First-principles data

[SevenNet-l3i5 (machine-learned potential)] CeRh3B (Pm-3m): formation energy from the elements = -0.77 eV/atom
[TM] In3Se3S (R-3m): formation energy from the elements = -0.50 eV/atom
[r2SCAN] ZnAg2Y (C2/c) (remark: doubtful: it includes the strain energy of another functional's geometry): formation energy from the elements = -0.28 eV/atom
[LDA] CuNiCl3I (P1) (remark: not the ground state; doubtful: it includes the strain energy of another functional's geometry): formation energy from the elements = -0.54 eV/atom
[r2SCAN] InTiF6 (R-3): formation energy from the elements = -3.19 eV/atom
[PET-MAD-S 1.6 (machine-learned potential)] SnZnN2 (R3m): formation energy from the elements = -0.02 eV/atom
[HSE06] Cu2CoLa6Ba3 (P-31c) (remark: doubtful: it includes the strain energy of another functional's geometry): formation energy from the elements = 0.10 eV/atom
[r2SCAN] SnHgCa (P63/mmc) (remark: doubtful: it relaxed to a cell whose proportions differ from the given one's by over 8%): formation energy from the elements = -0.53 eV/atom
[r2SCAN] AlLiO2 (I-42d): formation energy from the elements = -3.00 eV/atom; vs lab value: AlLiO2 (phase not stated): formation enthalpy = -1190 kJ/mol (298 K)
[PBEsol] SnGePb4 (Cm): formation energy from the elements = 0.24 eV/atom
[PBEsol] GaIrNbLi (F-43m): formation energy from the elements = -0.58 eV/atom
[rev-vdW-DF2] AlTa2Se2 (R-3m): formation energy from the elements = -0.39 eV/atom